bare W(110), reaction MoCl5 → MoCl4* + Cl* at a full inhibitor layer of benzotriazole (bound by benzotriazole → C6H5N3*; 2.0 per nm²), less one molecule per cell,, 1.48 nm² cell, gas at 10 Pa; transition-state theory on rev-vdW-DF2//r2SCAN+rVV10 (remark: not checked against measurements; with estimated vibrations); Arrhenius activation energy at 400 °C, relative to the adsorbed state: 0.27 eV; log10 of the rate constant from the adsorbed state in s⁻¹ at 400 °C: 11.2; log10 of the reverse rate constant in s⁻¹ at 400 °C: 11.4; log10 of the site-normalised forward rate (s⁻¹) at 400 °C, reverse step neglected: 4.1
bare Cu(111), reaction HfCl4 → HfCl3* + Cl* at a full inhibitor layer of butylamine (bound by BuNH2 → C4H10N* + ½ H2; 6.1 per nm²), 1.48 nm² cell, gas at 10 Pa; transition-state theory on rev-vdW-DF2//r2SCAN+rVV10 (remark: not checked against measurements; an inhibitor lifts off the surface, over an unknown barrier; from a constrained structure, not a true saddle; includes a rearrangement of the surface; the inhibitors move aside, over an unknown barrier; with estimated vibrations); Arrhenius activation energy at 250 °C, relative to the adsorbed state: 0.63 eV; log10 of the rate constant from the adsorbed state in s⁻¹ at 250 °C: 6.7; log10 of the site-normalised forward rate (s⁻¹) at 250 °C, reverse step neglected: -4.2
methylated amorphous SiO2 (a model of SiOCH), with 2.8 Si-CH3 and 1.4 OH per nm², reaction O-H* + HBpin → O-B(pin)* + H2 (HBpin = pinacolborane), 1.45 nm² cell, gas at 10 Pa; transition-state theory on r2SCAN+rVV10 (remark: this method missed its lab check on sticking probabilities; one patch of a glass that a learned potential made; the slab may have a lower form); Arrhenius activation energy at 250 °C, relative to the adsorbed state: 1.55 eV; log10 of the frequency factor for reaction of the adsorbed molecule in s⁻¹ at 250 °C: 12.5; log10 of the rate constant from the adsorbed state in s⁻¹ at 250 °C: -2.5; log10 of the reverse rate constant in s⁻¹ at 250 °C: -11.8; log10 of the fraction of impinging molecules that react at 250 °C: -13.5
bare TiN(100), reaction [C2H5O]* + MoF6 → F* + [C2H5O]MoF5 at a full inhibitor layer of ethanol (bound by EtOH → C2H5O* + ½ H2; 6.7 per nm²), 1.78 nm² cell, gas at 10 Pa; transition-state theory on rev-vdW-DF2//r2SCAN+rVV10 (remark: not checked against measurements; each molecule is taken to wait as the bound ion; from a constrained structure, not a true saddle; its electronic state is in doubt; the adsorbed precursor is ionized, so this holds only at about one per cell; with estimated vibrations); Arrhenius activation energy at 400 °C, relative to the adsorbed state: 1.65 eV; log10 of the rate constant from the adsorbed state in s⁻¹ at 400 °C: -1.6